KRb3Al4As4O2 (P1) | PBEsol+D3(BJ) (remark: doubtful: it includes the strain energy of another functional's geometry) | formation energy -1.19 eV/atom
Mn2Pd6Ag (C2/m) | DFT (r2SCAN) (remark: not the ground state) | formation energy -0.31 eV/atom
MgCu2SnSe4 (Pmn2_1) | DFT (PBEsol) | formation energy -0.48 eV/atom
Ca2Pt2Sn (Immm) | r²SCAN+SOC (remark: doubtful: it includes the strain energy of another functional's geometry) | formation energy -0.96 eV/atom
ScSb3Se4TeS (Pm) | PET-OMat-S+D3(BJ) (machine-learned potential) | formation energy -0.61 eV/atom
K2SrCd2O4 (C2/m) | DFT (r2SCAN) | formation energy -1.67 eV/atom
Ba3PbCa4Te8 (I4/mmm) | DFT (r2SCAN) | formation energy -1.75 eV/atom
ordered Ba0.5Sr1.5Au3 (Amm2) | DFT-LDA (remark: doubtful: it includes the strain energy of another functional's geometry) | formation energy -0.57 eV/atom
VSnGe (P3_212) | DFT (PBEsol) | formation energy -0.05 eV/atom
SrScCuTe3 (P2_1/m) | r²SCAN+rVV10 | formation energy -1.31 eV/atom
VTaNbC3 (I4mm) | DFT (PBEsol) | formation energy -0.57 eV/atom
USb (Fm-3m) | hybrid DFT (HSE06) (remark: doubtful: it includes the strain energy of another functional's geometry) | formation energy -0.91 eV/atom; vs measured: formation enthalpy -138.5 kJ/mol (298.15 K, direct reaction calorimetry)
LaTiO3 (C2/m) | hybrid DFT (HSE06) (remark: doubtful: it includes the strain energy of another functional's geometry) | formation energy -3.33 eV/atom
ScAgZnAl (F-43m) | r²SCAN+SOC | formation energy -0.35 eV/atom
VSe2 (P6_3/mmc) | DFT-LDA (remark: doubtful: it includes the strain energy of another functional's geometry) | formation energy -0.71 eV/atom
Nb3W2Mo4 (P-3m1) | hybrid DFT (HSE06) (remark: doubtful: it includes the strain energy of another functional's geometry) | formation energy -0.11 eV/atom
dittmarite-type KH2MnPO5 | DFT (PBEsol) (remark: not the ground state) | formation energy -1.81 eV/atom
TaMoRuRh5 (Amm2) | SOGGA | formation energy -0.40 eV/atom
Ti3PdPt2Ge2Si (Amm2) | DFT (r2SCAN) | formation energy -0.86 eV/atom
SrPb3Sb2O (Imm2) | LAK (remark: doubtful: it includes the strain energy of another functional's geometry) | formation energy -0.71 eV/atom
VSnS3Se (Ima2) | hybrid DFT (HSE06) (remark: doubtful: it includes the strain energy of another functional's geometry) | formation energy -0.64 eV/atom
HfCrAs (P-62m) | DFT (PBEsol) | formation energy -0.64 eV/atom
Be2SnSiAs4 (I-4) | r²SCAN+D3(BJ)+SOC | formation energy -0.25 eV/atom
RuRhPtAl3 (Amm2) | hybrid DFT (HSE06) (remark: doubtful: it includes the strain energy of another functional's geometry) | formation energy -1.21 eV/atom
Zr2Nb2C3 (R-3m) | OFR2 (remark: doubtful: it includes the strain energy of another functional's geometry) | formation energy -0.74 eV/atom
Zr4NiPtGe2Si2 (Cm) | DFT-LDA (remark: doubtful: it includes the strain energy of another functional's geometry) | formation energy -0.99 eV/atom
SrCa5Zn6 (Cmmm) | DFT (r2SCAN) | formation energy -0.21 eV/atom
FrAuSe (Cmcm) | DFT (r2SCAN) | formation energy -0.85 eV/atom
SrAuP (P2_13) | DFT (PBEsol) | formation energy -0.86 eV/atom
RbAuS2 (P4/mbm) | DFT (PBEsol) | formation energy -0.61 eV/atom
Ru4NiAl2Ge3 (Cm) | DFT (r2SCAN) | formation energy -0.41 eV/atom
Mg3Pb4Se7 (C2/m) | hybrid DFT (HSE06) | formation energy -0.88 eV/atom